Simulation summary

We ran r2SCAN+rVV10 on vacancy-compensated Y-doped HfO2 in the antipolar Pbca structure, 6.25% Y on cation sites, 1.56% V_O on O sites (clamped to the polar phase's (111) plane at +3% biaxial strain, in its own lowest orientation, one quasi-random Hf30Y2O63 cell) and found that its mean Bader charge of Y is 2.26 e, its mean Bader charge of Hf is 2.73 e and its mean Bader charge of O is -1.37 e.
When vacancy-mediated migration of bismuth in RuAl (Pm-3m, #221) (on Al's site, paired with a vacancy of Al, rich limits set by the pure elements or spontaneous vacancies, ignoring other compounds) is calculated with r2SCAN (remark: this method missed its lab check; a structure wasn't relaxed in its final electronic state; an upper bound; the vacancy wasn't relaxed in its final electronic state; diffusion in real samples may be far faster), the activation energy of diffusion with equilibrium vacancies (Ru-rich) is 5.38 eV and the activation energy of diffusion with equilibrium vacancies (Al-rich) is 6.80 eV.